Relaxed structures from a DFT study of atomic H adsorbed on Si-terminated tetragonal WSi2(112) precovered with 18.5 W per nm²

They can include metastable forms and reference structures, such as a clean host or a free molecule. Learned potentials proposed many of the starting structures, and made any amorphous part.

A slab (HSi60W47), relaxed in rev-vdW-DF2 with the first 48 atoms held:
108
Lattice="12.8777 0 0 -3.2607 9.6582 0 0 0 25" pbc="T T F"
Si 3.079 3.092 6
Si 9.518 3.092 6
Si -0.154 6.311 6
Si 6.285 6.311 6
Si 3.051 9.531 6
Si 9.49 9.531 6
Si 5.51 2.3 6.67
Si 11.949 2.3 6.67
Si 2.276 5.519 6.67
Si 8.715 5.519 6.67
Si -0.957 8.739 6.67
Si 5.482 8.739 6.67
W 1.479 1.485 7.322
W 7.918 1.485 7.322
W 4.685 4.705 7.322
W 11.124 4.705 7.322
W 1.451 7.924 7.322
W 7.89 7.924 7.322
Si 3.887 0.671 7.973
Si 10.326 0.671 7.973
Si 0.654 3.89 7.973
Si 7.093 3.89 7.973
Si 3.86 7.109 7.973
Si 10.299 7.109 7.973
Si 3.085 3.098 8.643
Si 9.524 3.098 8.643
Si -0.148 6.317 8.643
Si 6.29 6.317 8.643
Si 3.057 9.537 8.643
Si 9.496 9.537 8.643
W 5.493 2.283 9.294
W 11.932 2.283 9.294
W 2.26 5.503 9.294
W 8.699 5.503 9.294
W -0.973 8.722 9.294
W 5.465 8.722 9.294
Si 1.462 1.468 9.946
Si 7.901 1.468 9.946
Si 4.668 4.688 9.946
Si 11.107 4.688 9.946
Si 1.435 7.907 9.946
Si 7.874 7.907 9.946
Si 3.893 0.676 10.616
Si 10.332 0.676 10.616
Si 0.66 3.896 10.616
Si 7.099 3.896 10.616
Si 3.866 7.115 10.616
Si 10.304 7.115 10.616
W 3.07 3.083 11.297
W 9.507 3.077 11.272
W -0.153 6.307 11.301
W 6.267 6.31 11.281
W 3.053 9.516 11.308
W 9.474 9.533 11.303
Si 5.499 2.282 11.91
Si 8.712 5.524 11.866
Si -0.968 8.732 11.941
Si 11.909 2.273 11.96
Si 2.252 5.483 11.965
Si 5.441 8.7 11.958
Si 11.105 4.696 12.536
Si 1.46 1.489 12.606
Si 7.921 1.457 12.616
Si 4.678 4.691 12.593
Si 1.459 7.926 12.592
Si 7.877 7.917 12.576
W 3.924 0.671 13.206
W 7.119 3.938 13.16
W 10.305 7.146 13.21
W 10.309 0.679 13.282
W 0.646 3.899 13.27
W 3.85 7.079 13.289
Si -0.13 6.281 13.904
Si 9.437 9.53 13.933
Si 9.462 3.023 13.97
Si 3.056 3.096 13.954
Si 6.257 6.306 13.963
Si 3.07 9.485 14.041
Si 8.674 5.639 14.377
Si 5.805 2.319 14.514
Si 5.442 8.612 14.65
Si -0.916 8.874 14.648
Si 11.839 2.334 14.722
Si 2.172 5.419 14.772
W 10.987 4.748 15.08
W 1.37 1.563 15.205
W 4.848 4.639 15.216
W 7.858 7.87 15.221
W 1.437 8.006 15.223
W 7.974 1.295 15.4
W 3.897 1.452 15.916
W 7.81 3.866 15.996
W 10.493 0.603 16.101
W 0.419 3.982 16.231
W 3.77 6.867 16.221
W -0.888 6.841 16.307
W -2.811 8.976 16.436
W 6.542 6.117 16.733
W 2.954 3.873 16.799
W 9.245 6.149 16.754
W 10.289 3.065 16.85
W 2.909 9.567 16.93
W 5.838 2.571 17.061
W 5.398 8.601 17.133
W -0.138 9.086 17.214
W -0.319 1.663 17.343
W 1.494 6.154 17.314
H 4.096 9.248 18.357

A slab (HSi60W47), relaxed in rev-vdW-DF2 with the first 48 atoms held:
108
Lattice="12.8777 0 0 -3.2607 9.6582 0 0 0 25" pbc="T T F"
Si 3.079 3.092 6
Si 9.518 3.092 6
Si -0.154 6.311 6
Si 6.285 6.311 6
Si 3.051 9.531 6
Si 9.49 9.531 6
Si 5.51 2.3 6.67
Si 11.949 2.3 6.67
Si 2.276 5.519 6.67
Si 8.715 5.519 6.67
Si -0.957 8.739 6.67
Si 5.482 8.739 6.67
W 1.479 1.485 7.322
W 7.918 1.485 7.322
W 4.685 4.705 7.322
W 11.124 4.705 7.322
W 1.451 7.924 7.322
W 7.89 7.924 7.322
Si 3.887 0.671 7.973
Si 10.326 0.671 7.973
Si 0.654 3.89 7.973
Si 7.093 3.89 7.973
Si 3.86 7.109 7.973
Si 10.299 7.109 7.973
Si 3.085 3.098 8.643
Si 9.524 3.098 8.643
Si -0.148 6.317 8.643
Si 6.29 6.317 8.643
Si 3.057 9.537 8.643
Si 9.496 9.537 8.643
W 5.493 2.283 9.294
W 11.932 2.283 9.294
W 2.26 5.503 9.294
W 8.699 5.503 9.294
W -0.973 8.722 9.294
W 5.465 8.722 9.294
Si 1.462 1.468 9.946
Si 7.901 1.468 9.946
Si 4.668 4.688 9.946
Si 11.107 4.688 9.946
Si 1.435 7.907 9.946
Si 7.874 7.907 9.946
Si 3.893 0.676 10.616
Si 10.332 0.676 10.616
Si 0.66 3.896 10.616
Si 7.099 3.896 10.616
Si 3.866 7.115 10.616
Si 10.304 7.115 10.616
W 3.073 3.079 11.296
W 9.505 3.077 11.271
W -0.157 6.309 11.294
W 6.272 6.312 11.273
W 3.048 9.519 11.309
W 9.478 9.532 11.304
Si 5.498 2.281 11.921
Si 8.712 5.52 11.872
Si 11.91 2.272 11.964
Si 2.248 5.478 11.965
Si -0.973 8.729 11.953
Si 5.446 8.707 11.954
Si 11.11 4.691 12.529
Si 1.463 1.492 12.609
Si 7.914 1.46 12.622
Si 4.679 4.697 12.574
Si 1.46 7.917 12.577
Si 7.882 7.92 12.578
W 3.917 0.674 13.225
W 7.117 3.934 13.169
W 10.301 7.147 13.224
W 10.313 0.675 13.287
W 0.651 3.894 13.266
W 3.856 7.082 13.271
Si -0.138 6.271 13.895
Si 6.269 6.337 13.932
Si 9.445 9.551 13.933
Si 9.463 3.012 13.977
Si 3.091 3.078 13.981
Si 3.062 9.492 14.017
Si 8.667 5.636 14.387
Si 5.768 2.345 14.571
Si 11.864 2.326 14.742
Si 5.424 8.621 14.65
Si -0.89 8.861 14.692
Si 2.161 5.426 14.764
W 10.985 4.717 15.057
W 1.407 1.588 15.205
W 4.861 4.673 15.175
W 1.473 7.933 15.172
W 7.849 7.889 15.223
W 7.958 1.309 15.39
W 3.94 1.168 15.942
W 7.758 3.858 15.991
W 10.466 0.624 16.11
W 3.789 6.869 16.233
W 0.411 3.99 16.265
W -0.958 6.796 16.294
W -2.825 9.003 16.421
W 3.05 3.762 16.727
W 6.531 6.139 16.734
W 10.232 3.091 16.849
W 9.2 6.128 16.759
W 2.907 9.559 16.801
W 5.661 2.672 17.092
W 5.404 8.566 17.127
W 1.407 6.212 17.241
W -0.333 1.656 17.334
W -0.185 8.932 17.309
H 4.217 3.403 18.173

A slab (HSi60W47), relaxed in rev-vdW-DF2 with the first 48 atoms held:
108
Lattice="12.8777 0 0 -3.2607 9.6582 0 0 0 25" pbc="T T F"
Si 3.079 3.092 6
Si 9.518 3.092 6
Si -0.154 6.311 6
Si 6.285 6.311 6
Si 3.051 9.531 6
Si 9.49 9.531 6
Si 5.51 2.3 6.67
Si 11.949 2.3 6.67
Si 2.276 5.519 6.67
Si 8.715 5.519 6.67
Si -0.957 8.739 6.67
Si 5.482 8.739 6.67
W 1.479 1.485 7.322
W 7.918 1.485 7.322
W 4.685 4.705 7.322
W 11.124 4.705 7.322
W 1.451 7.924 7.322
W 7.89 7.924 7.322
Si 3.887 0.671 7.973
Si 10.326 0.671 7.973
Si 0.654 3.89 7.973
Si 7.093 3.89 7.973
Si 3.86 7.109 7.973
Si 10.299 7.109 7.973
Si 3.085 3.098 8.643
Si 9.524 3.098 8.643
Si -0.148 6.317 8.643
Si 6.29 6.317 8.643
Si 3.057 9.537 8.643
Si 9.496 9.537 8.643
W 5.493 2.283 9.294
W 11.932 2.283 9.294
W 2.26 5.503 9.294
W 8.699 5.503 9.294
W -0.973 8.722 9.294
W 5.465 8.722 9.294
Si 1.462 1.468 9.946
Si 7.901 1.468 9.946
Si 4.668 4.688 9.946
Si 11.107 4.688 9.946
Si 1.435 7.907 9.946
Si 7.874 7.907 9.946
Si 3.893 0.676 10.616
Si 10.332 0.676 10.616
Si 0.66 3.896 10.616
Si 7.099 3.896 10.616
Si 3.866 7.115 10.616
Si 10.304 7.115 10.616
W 3.071 3.08 11.298
W 9.506 3.081 11.269
W -0.155 6.309 11.297
W 6.266 6.311 11.281
W 3.052 9.519 11.301
W 9.478 9.531 11.31
Si 5.496 2.284 11.914
Si 8.705 5.524 11.868
Si 5.448 8.704 11.947
Si 11.916 2.273 11.957
Si 2.254 5.479 11.963
Si -0.971 8.735 11.954
Si 11.11 4.698 12.524
Si 1.465 1.492 12.616
Si 7.918 1.457 12.609
Si 4.675 4.689 12.597
Si 1.459 7.924 12.573
Si 7.875 7.916 12.58
W 3.926 0.676 13.231
W 7.109 3.934 13.168
W 10.302 7.152 13.223
W 10.318 0.677 13.267
W 0.654 3.896 13.264
W 3.851 7.081 13.272
Si 9.464 3.022 13.94
Si -0.121 6.273 13.893
Si 3.069 3.085 13.98
Si 6.239 6.304 13.97
Si 3.079 9.495 13.993
Si 9.443 9.531 13.95
Si 8.657 5.663 14.374
Si 5.755 2.309 14.531
Si 5.427 8.621 14.633
Si 11.855 2.359 14.715
Si -0.913 8.912 14.688
Si 2.19 5.439 14.77
W 10.957 4.74 15.053
W 1.378 1.587 15.223
W 4.837 4.612 15.241
W 7.833 7.876 15.234
W 1.457 7.996 15.169
W 7.979 1.322 15.354
W 3.908 1.371 16.016
W 7.856 3.89 15.979
W 10.494 0.638 16.069
W 0.412 4.052 16.221
W -1.042 6.857 16.21
W 3.797 6.903 16.24
W -2.857 9.009 16.484
W 2.895 3.981 16.819
W 6.521 6.11 16.754
W 9.179 6.18 16.782
W 2.948 9.614 16.77
W 10.304 3.075 16.858
W 5.829 2.666 17.057
W 5.438 8.626 17.1
W -0.308 1.724 17.324
W 1.439 6.449 17.285
W -0.165 8.934 17.299
H 0.903 7.89 18.487

A slab (HSi60W47), relaxed in rev-vdW-DF2 with the first 48 atoms held:
108
Lattice="12.8777 0 0 -3.2607 9.6582 0 0 0 25" pbc="T T F"
Si 3.079 3.092 6
Si 9.518 3.092 6
Si -0.154 6.311 6
Si 6.285 6.311 6
Si 3.051 9.531 6
Si 9.49 9.531 6
Si 5.51 2.3 6.67
Si 11.949 2.3 6.67
Si 2.276 5.519 6.67
Si 8.715 5.519 6.67
Si -0.957 8.739 6.67
Si 5.482 8.739 6.67
W 1.479 1.485 7.322
W 7.918 1.485 7.322
W 4.685 4.705 7.322
W 11.124 4.705 7.322
W 1.451 7.924 7.322
W 7.89 7.924 7.322
Si 3.887 0.671 7.973
Si 10.326 0.671 7.973
Si 0.654 3.89 7.973
Si 7.093 3.89 7.973
Si 3.86 7.109 7.973
Si 10.299 7.109 7.973
Si 3.085 3.098 8.643
Si 9.524 3.098 8.643
Si -0.148 6.317 8.643
Si 6.29 6.317 8.643
Si 3.057 9.537 8.643
Si 9.496 9.537 8.643
W 5.493 2.283 9.294
W 11.932 2.283 9.294
W 2.26 5.503 9.294
W 8.699 5.503 9.294
W -0.973 8.722 9.294
W 5.465 8.722 9.294
Si 1.462 1.468 9.946
Si 7.901 1.468 9.946
Si 4.668 4.688 9.946
Si 11.107 4.688 9.946
Si 1.435 7.907 9.946
Si 7.874 7.907 9.946
Si 3.893 0.676 10.616
Si 10.332 0.676 10.616
Si 0.66 3.896 10.616
Si 7.099 3.896 10.616
Si 3.866 7.115 10.616
Si 10.304 7.115 10.616
W 3.072 3.08 11.291
W 9.504 3.076 11.271
W -0.157 6.309 11.289
W 6.271 6.312 11.28
W 3.048 9.521 11.302
W 9.478 9.531 11.305
Si 5.492 2.279 11.919
Si 8.706 5.515 11.877
Si 11.911 2.271 11.959
Si 2.253 5.478 11.965
Si -0.977 8.73 11.962
Si 5.445 8.706 11.954
Si 11.109 4.69 12.514
Si 1.468 1.494 12.6
Si 7.908 1.462 12.618
Si 4.679 4.695 12.578
Si 1.461 7.92 12.565
Si 7.883 7.918 12.588
W 7.111 3.924 13.179
W 10.305 7.142 13.224
W 3.913 0.68 13.25
W 10.314 0.676 13.279
W 0.657 3.9 13.261
W 3.859 7.084 13.273
Si -0.121 6.278 13.884
Si 9.447 9.547 13.939
Si 9.449 2.999 14.001
Si 3.087 3.086 13.992
Si 6.265 6.339 13.953
Si 3.059 9.496 14.009
Si 8.653 5.66 14.394
Si 5.676 2.312 14.545
Si 5.423 8.637 14.65
Si 11.869 2.341 14.719
Si -0.911 8.867 14.71
Si 2.177 5.429 14.778
W 10.983 4.734 15.028
W 1.458 7.936 15.143
W 1.388 1.602 15.184
W 4.849 4.676 15.188
W 7.852 7.908 15.25
W 7.916 1.326 15.386
W 3.889 1.107 16.044
W 7.68 3.88 15.972
W 10.448 0.659 16.081
W 0.396 4.017 16.233
W 3.802 6.88 16.249
W -1.016 6.813 16.253
W -2.824 9.059 16.454
W 2.984 3.767 16.726
W 10.137 3.148 16.816
W 9.196 6.09 16.773
W 6.523 6.154 16.758
W 2.878 9.533 16.833
W 5.652 2.63 17.036
W 5.413 8.605 17.117
W -0.38 1.702 17.297
W 1.433 6.403 17.278
W -0.013 8.788 17.425
H 1.507 4.5 17.843

A slab (HSi60W47), relaxed in rev-vdW-DF2 with the first 48 atoms held:
108
Lattice="12.8777 0 0 -3.2607 9.6582 0 0 0 25" pbc="T T F"
Si 3.079 3.092 6
Si 9.518 3.092 6
Si -0.154 6.311 6
Si 6.285 6.311 6
Si 3.051 9.531 6
Si 9.49 9.531 6
Si 5.51 2.3 6.67
Si 11.949 2.3 6.67
Si 2.276 5.519 6.67
Si 8.715 5.519 6.67
Si -0.957 8.739 6.67
Si 5.482 8.739 6.67
W 1.479 1.485 7.322
W 7.918 1.485 7.322
W 4.685 4.705 7.322
W 11.124 4.705 7.322
W 1.451 7.924 7.322
W 7.89 7.924 7.322
Si 3.887 0.671 7.973
Si 10.326 0.671 7.973
Si 0.654 3.89 7.973
Si 7.093 3.89 7.973
Si 3.86 7.109 7.973
Si 10.299 7.109 7.973
Si 3.085 3.098 8.643
Si 9.524 3.098 8.643
Si -0.148 6.317 8.643
Si 6.29 6.317 8.643
Si 3.057 9.537 8.643
Si 9.496 9.537 8.643
W 5.493 2.283 9.294
W 11.932 2.283 9.294
W 2.26 5.503 9.294
W 8.699 5.503 9.294
W -0.973 8.722 9.294
W 5.465 8.722 9.294
Si 1.462 1.468 9.946
Si 7.901 1.468 9.946
Si 4.668 4.688 9.946
Si 11.107 4.688 9.946
Si 1.435 7.907 9.946
Si 7.874 7.907 9.946
Si 3.893 0.676 10.616
Si 10.332 0.676 10.616
Si 0.66 3.896 10.616
Si 7.099 3.896 10.616
Si 3.866 7.115 10.616
Si 10.304 7.115 10.616
W 3.068 3.082 11.298
W 9.51 3.079 11.28
W -0.152 6.306 11.305
W 6.267 6.307 11.277
W 3.053 9.516 11.309
W 9.475 9.536 11.304
Si 5.499 2.281 11.912
Si 8.711 5.526 11.863
Si -0.969 8.734 11.941
Si 11.913 2.274 11.959
Si 2.249 5.481 11.967
Si 5.447 8.699 11.951
Si 11.104 4.705 12.54
Si 1.458 1.486 12.615
Si 7.924 1.456 12.615
Si 4.677 4.688 12.588
Si 1.46 7.921 12.589
Si 7.875 7.914 12.578
W 3.924 0.666 13.208
W 7.119 3.933 13.161
W 10.301 7.152 13.212
W 10.313 0.676 13.27
W 0.648 3.902 13.288
W 3.851 7.077 13.278
Si -0.138 6.288 13.909
Si 9.432 9.522 13.943
Si 9.472 3.032 13.971
Si 3.06 3.085 13.963
Si 6.253 6.298 13.959
Si 3.079 9.492 14.005
Si 8.693 5.625 14.365
Si 5.801 2.325 14.528
Si 5.426 8.611 14.638
Si 11.85 2.345 14.714
Si -0.909 8.871 14.656
Si 2.184 5.424 14.778
W 11.003 4.743 15.088
W 1.374 1.553 15.225
W 4.838 4.63 15.212
W 7.844 7.837 15.23
W 1.459 8.019 15.213
W 7.986 1.312 15.38
W 3.913 1.427 15.93
W 7.801 3.869 15.979
W 10.512 0.585 16.058
W 0.436 3.981 16.232
W 3.771 6.883 16.234
W -0.884 6.846 16.317
W -2.82 8.972 16.436
W 2.976 3.851 16.806
W 6.51 6.104 16.75
W 9.208 6.145 16.75
W 2.927 9.584 16.799
W 10.266 3.01 16.86
W 5.819 2.646 17.082
W 5.43 8.575 17.106
W -0.226 9.108 17.233
W 1.46 6.164 17.29
W -0.348 1.669 17.372
H 11.217 2.724 18.435
